Computed values

GeLa₂MgO₆ (R3̄, rhombohedral)
functional: r2SCAN meta-GGA
density ρ: 6.66 g/cm^3

CoFe2F8 (I-42m)
functional: r²SCAN+U
density ρ: 4.40 g/cm^3

BaCu₃O₁₂Rh₄ (Im3̄, cubic)
functional: r2SCAN meta-GGA
density ρ: 7.45 g/cm^3

CaSbS2F (P4/nmm)
functional: r²SCAN+rVV10
density ρ: 4.03 g/cm^3

AgBiCr₂O₈ (I4̄, tetragonal)
functional: r2SCAN meta-GGA
density ρ: 6.10 g/cm^3

AgCu₂Se₄Te (I4̄2m, tetragonal)
functional: r²SCAN+rVV10
remark: elastically unstable
density ρ: 5.79 g/cm^3

LaN₂OTa (Fmmm, orthorhombic)
functional: r2SCAN meta-GGA
density ρ: 9.20 g/cm^3

BiIn₄Sn₄ (I4/mmm, tetragonal)
functional: r2SCAN meta-GGA
density ρ: 7.65 g/cm^3